[PET-OMAD-S (machine-learned potential)] Li2HgSiSeTe3 (P1): lowest optical-branch frequency at the BZ center (negative for an imaginary mode) = 17.02 cm⁻¹
[PBEsol] MgZnGa2Al2O8 (Imm2), under biaxial strain of -0.5% in the (001) plane: median of the optical transition energies = 10.63 eV, strain energy Es = 0.534 meV per atom, mean in-plane normal stress in the tension-positive convention = -1.255 GPa
[PBEsol] CsGeSb (P6_3mc): Voigt–Reuss–Hill shear modulus = 15.88 GPa, Young's modulus E in the Hill approximation = 39.98 GPa, elastic stiffness coefficient c11 = 47.53 GPa, elastic stiffness coefficient c12 = 20.72 GPa, elastic stiffness coefficient c13 = 15.57 GPa, elastic stiffness coefficient c33 = 49.64 GPa
[PBEsol] Co7AgCuSn3 (Imm2): density of electronic states g(E) within roughly 0.4 eV on either side of the Fermi level = 1.134 states/eV per atom, degree of spin polarisation around EF = -59.89 %, maximum local spin moment = 1.621 Bohr magnetons
[SevenNet-0 (machine-learned potential)] Ni2Co3RuSi4 (Fmm2): ΔEf = -0.45 eV per atom
[vdW-DF-cx] MgZr3N (Pm-3m) (remark: without LO-TO splitting): highest Γ-point phonon frequency = 543 cm⁻¹
[PET-OMat-S (machine-learned potential)] magnesium scandium selenide (P-42m): elastic stiffness coefficient c44 = 11.66 GPa, Voigt-Reuss-Hill Poisson ratio ν_VRH = 0.338, longitudinal wave velocity of the polycrystalline aggregate = 3.283 km s⁻¹, transverse sound velocity vt of the polycrystalline aggregate = 1.623 km s⁻¹, Debye temperature from elastic constants = 174.9 K
[PBEsol] Ca2MnS3 (C2/m), under 6 GPa: cell length a = 6.550 Å, b-axis length = 3.762 Å, cell parameter along the c axis = 9.108 Å, crystal density = 3.422 g/cc, avg. NN distance rNN = 2.622 Å, shortest bond length from Ca to its first coordination sphere = 2.714 Å
[HSEsol] BiAs3Te6 (P2_1/m): calculated bandgap energy = 0.65 eV
[r2SCAN] Hf4AlC2Se (P-6m2): cell length a = 3.345 Å, cell parameter along the c axis = 13.34 Å, crystal density = 10.85 g/cc, avg. NN distance rNN = 2.425 Å
[PBEsol] Sr3Al (P4/mmm): density of electronic states g(E) within roughly 0.2 eV on either side of the Fermi level = 1.010 states/eV per atom, ⟨vF⟩ = 2.964 10⁵ m/s, Voigt–Reuss–Hill shear modulus = 11.49 GPa, Young's modulus E in the Hill approximation = 28.54 GPa, elastic stiffness coefficient c11 = 34.42 GPa, elastic stiffness coefficient c12 = 8.88 GPa
[PBEsol] MoPtTi (Cmmm) (remark: without LO-TO splitting): highest Γ-point phonon frequency = 290 cm⁻¹
[PBEsol] Li2Ti3TaO8 (P4332): lowest optical-branch frequency at the BZ center (negative for an imaginary mode) = 79.23 cm⁻¹
[PBEsol+D3(BJ)] C20H12As4S4 (C2/c) (remark: doubtful: it includes the strain energy of another functional's geometry): ΔEf = 0.13 eV per atom
[PBEsol] χ-WCo3, +2.4% (0001) biaxial strain, out-of-plane dimension fixed: density of electronic states g(E) within roughly 0.2 eV on either side of the Fermi level = 0.724 states/eV per atom, degree of spin polarisation around EF = -13.10 %, maximum local spin moment = 0.358 Bohr magnetons, mean in-plane normal stress in the tension-positive convention = 15.54 GPa
[r2SCAN+rVV10] MgGe2ZnO4 (Pmm2): calculated bandgap energy = 0.18 eV
[r2SCAN] Ba2AgAu4Sb3 (P-4m2), uniaxial strain ε = +1.5% along [110]: mean transverse normal strain = -0.566 %
[PET-OMat-S+D3(BJ) (machine-learned potential)] Mg4Zn2S3Te3 (P3m1): lowest optical-branch frequency at the BZ center (negative for an imaginary mode) = 19.37 cm⁻¹
[WC] BaVO2H (P4/mmm) (remark: doubtful: it includes the strain energy of another functional's geometry): ΔEf = -2.00 eV per atom
[PBEsol] SiSn (I-4): hole effective mass (harmonic mean over directions) = 0.102 m0
[r2SCAN+D3(BJ)] TiAlBr6 (R-3): degree of spin polarisation around EF = 100 %, maximum local spin moment = 0.925 Bohr magnetons
[PBEsol] La2IrO5 (I4/m), +1.6% (100) biaxial strain, out-of-plane dimension fixed: density of electronic states g(E) within roughly 0.4 eV on either side of the Fermi level = 0.601 states/eV per atom, strain energy Es = 6.732 meV per atom, mean in-plane normal stress in the tension-positive convention = 4.730 GPa
[PET-MAD-S 1.6 (machine-learned potential)] NbAl4 (I4/m) (remark: without LO-TO splitting): highest Γ-point phonon frequency = 327 cm⁻¹
[MACE-MPA-0 (machine-learned potential)] HfZr3O8 (P1), under biaxial strain of -0.75% in the (001) plane: volume per atom = 11.6 A^3/atom
[r2SCAN+SOC] Nb4InSnC2 (P-6m2): ΔEf = -0.53 eV per atom
[r2SCAN] VRuCoGa (P4mm): volume per atom = 12.7 A^3/atom
[PET-OMat-S (machine-learned potential)] Ta6NiAl (Pm-3): bulk modulus K = 174 GPa
[r2SCAN] Ga8B4AsPSb10 (Cm): ΔEf = 0.04 eV per atom
[PBEsol] YRhC (P4_2/mmc), cell parameters taken from YCoC: bulk modulus K = 215 GPa
[PBEsol] Cs2MgBr2Cl2 (I4/mmm): volume per atom = 32.5 A^3/atom
[v2-sregTM] hexagonal titanium diboride, +3.6% axial strain along [11-20] at fixed cross-section: density of electronic states g(E) within roughly 0.2 eV on either side of the Fermi level = 0.136 states/eV per atom
[WC] Zr3Co2PdAl3 (P-62m): density of electronic states g(E) within roughly 0.2 eV on either side of the Fermi level = 0.558 states/eV per atom